[r2SCAN+rVV10] 1T-CoTe2: rate of change of the top mode's frequency with pressure = 4.9 cm-1/GPa, Gruneisen parameter of the highest phonon mode = 1.02, γ_min for phonon modes with ω ≥ 50 cm-1 = 0.6, B = 47 GPa